(101)-oriented alpha-cristobalite SiO2 with 4.9 Q3 Si-OH surface sites per nm², band of the C-C stretch of CH3 bonded to C (mixed with the rock of CH3 bonded to C; the higher in wavenumber of 2 such; 2 modes per cell) at the reacting site after the step O-SiMe3* + [AlMe2(OiPr)]2 → O-Al2Me3(OiPr)2* + SiMe4 (earlier: SiMe3(NMe2) binds at O-H and loses NMe2 as HNMe2), computational cell 1.6 nm² in area by rev-vdW-DF2 (remark: such values missed their lab check in r2SCAN+rVV10; the product may have lower forms) => harmonic vibrational frequency (intensity-weighted average) 1131 cm⁻¹